{"compound": "MgYAl4", "space_group": "Immm", "method": "HSE06", "calculated band-gap energy [eV]": 0.00}
{"compound": "InY2La", "space_group": "I-4m2", "method": "PBEsol", "density of states within about 0.2 eV of the Fermi energy [states/eV per atom]": 1.221, "average Fermi velocity [10⁵ m/s]": 2.734, "isotropic shear modulus μ (Hill approximation) [GPa]": 27.20, "polycrystalline Young's modulus (Hill) [GPa]": 68.57, "elastic constant C11 [GPa]": 71.83, "elastic constant C12 [GPa]": 39.10}
{"compound": "Ga3AlS4F4", "space_group": "P3m1", "method": "HSE06+D3", "volume per atom [Å³ per atom]": 19.4}
{"compound": "Hg2Cd3Se2Te3(010) surface", "space_group": "Cm", "system": "d_slab = 9.0 Å", "method": "HSE06", "calculated minimum direct band gap [eV]": 1.723}
{"compound": "Ga4HgP4Se(11-20) surface", "space_group": "R3m", "system": "d_slab = 7.8 Å", "method": "TM", "remark": "doubtful: it includes the strain energy of another functional's geometry", "E_surf [J/m2]": 0.65}
{"compound": "Sc3Rh2PdGa3", "space_group": "P-62m", "system": "(10-10) surface, 18.6 Å film", "method": "vdW-DF2", "calculated band-gap energy [eV]": 0.00}
{"compound": "Ag", "space_group": "Fm-3m", "method": "PBEsol", "density of states within about 0.2 eV of the Fermi energy [states/eV per atom]": 0.264, "average Fermi velocity [10⁵ m/s]": 14.12}
{"compound": "In4CoPd", "space_group": "P4/mmm", "method": "HSE06", "volume per atom [Å³ per atom]": 20.5}